Calculated properties

At the DFT (PBEsol) level, the band of the Hf-O stretch of O bonded to C and Hf (mixed with the rock of CH3 bonded to C; skeletal bend at CH bonded to two C and O; 2 modes per cell) at the reacting site after the step O-H* + Hf(OiPr)4 → O-Hf(OiPr)3* + iPrOH on alpha-cristobalite SiO2 (101) surface carrying 4.9 × 10¹⁴ single silanols/cm² (computational cell 1.6 nm² in area) (remark: not checked against measurements; another conformer than in r2SCAN+rVV10; the product may have lower forms) shows an infrared intensity I⊥ (per cell, field perpendicular to the surface plane) of 11 km/mol.
According to HSE06 hybrid DFT, the (Ti_Hf + V_O) complex in polar orthorhombic HfO2 in Pca2_1 (charge +1, spin 1/2, on the O site with 4 Hf at a mean 2.18 Å, about C1 symmetry, nucleus: Ti with 6 O at 1.91 to 2.30 Å, part of the defect and with the most spin) (remark: transition-metal guests' couplings missed their lab check; much of the isotropic part may be the PAW potential's error; the electron may be partly the host's own; the orbital term is left out, and may be large) has a principal value of A(⁴⁷Ti) with the smallest magnitude of 2.52 MHz, a ⁴⁷Ti hyperfine matrix eigenvalue with the second-largest absolute value of 23.1 MHz, a largest-magnitude principal value of the ⁴⁷Ti hyperfine tensor of 56.0 MHz and an a_iso^core(⁴⁷Ti) of 55.6 MHz.